Calculated properties

## YZn2Ge (space group P4/mmm, tetragonal), +0.8% biaxial strain in the (001) plane
WC results
mean density of states in a window of roughly ±0.2 eV centred on EF: 0.304 states/eV per atom
average Fermi velocity: 8.699 10⁵ m/s

## LaLu2Zn (space group P4mm, tetragonal)
HSE03+SOC results
mean density of states in a window of roughly ±0.2 eV centred on EF: 0.981 states/eV per atom
average Fermi velocity: 2.627 10⁵ m/s

## Nb2C (diniobium carbide) (space group P-3m1, trigonal), -3.6% uniaxial strain along [0001]
MS1 results
mean density of states in a window of roughly ±0.2 eV centred on EF: 0.464 states/eV per atom
average Fermi velocity: 3.339 10⁵ m/s
strain-induced change in total energy: 23.54 meV per atom
σ_uniaxial (tensile > 0): -14.51 GPa

## AgY2Sc (space group P4/mmm)
MS-B86bl results
mean density of states in a window of roughly ±0.2 eV centred on EF: 1.585 states/eV per atom
average Fermi velocity: 2.266 10⁵ m/s

## HfRu2Sb2 (space group I4/mmm, tetragonal)
WC results
mean density of states in a window of roughly ±0.2 eV centred on EF: 0.486 states/eV per atom

## YHfCu4Al2 (space group P-6m2, hexagonal)
rVV10 results
mean density of states in a window of roughly ±0.2 eV centred on EF: 0.396 states/eV per atom

## FePdCu2 (space group P4mm, tetragonal)
LDA results
mean density of states in a window of roughly ±0.2 eV centred on EF: 0.656 states/eV per atom
average Fermi velocity: 3.969 10⁵ m/s
DOS spin polarization near EF: -46.21 %
largest local magnetic moment (spin contribution): 2.656 Bohr magnetons

## Zn2N (space group Pnnm)
HSE results
mean density of states in a window of roughly ±0.2 eV centred on EF: 0.328 states/eV per atom

## PbSi3 (space group P3m1, trigonal), on the lattice of SnSi3
LDA results
mean density of states in a window of roughly ±0.2 eV centred on EF: 0.192 states/eV per atom
average Fermi velocity: 3.999 10⁵ m/s

## Eu2Rh4AsP3 (space group Amm2, orthorhombic)
r²SCAN results
remark: doubtful
mean density of states in a window of roughly ±0.2 eV centred on EF: 0.828 states/eV per atom

## VMo3 (space group Fm-3m, cubic)
MS0 results
mean density of states in a window of roughly ±0.2 eV centred on EF: 0.537 states/eV per atom
average Fermi velocity: 6.707 10⁵ m/s

## ZrTiNSe (space group R3m, rhombohedral), on the lattice of ZrTiCSe
HSE results
mean density of states in a window of roughly ±0.2 eV centred on EF: 0.430 states/eV per atom
average Fermi velocity: 5.185 10⁵ m/s

## η-AuSn4 (space group Ccce, orthorhombic), +1.6% biaxial strain in the (001) plane, other dimensions held
GGA-PBEsol results
mean density of states in a window of roughly ±0.2 eV centred on EF: 0.467 states/eV per atom
strain-induced change in total energy: 5.481 meV per atom
mean in-plane stress (negative in compression): 2.075 GPa

## ScPt2Zn (space group I4/mmm), -2.25% uniaxial strain along [100]
GGA-PBEsol results
mean density of states in a window of roughly ±0.2 eV centred on EF: 0.297 states/eV per atom
average Fermi velocity: 7.293 10⁵ m/s
strain-induced change in total energy: 3.289 meV per atom
σ_uniaxial (tensile > 0): -2.760 GPa

## SrAuSn (space group P6_3/mmc, hexagonal)
r2SCAN+rVV10 results
mean density of states in a window of roughly ±0.2 eV centred on EF: 0.787 states/eV per atom

## TaV2Si6 (space group C222, orthorhombic), on the lattice of TaNb2Si6
TPSS results
mean density of states in a window of roughly ±0.2 eV centred on EF: 0.503 states/eV per atom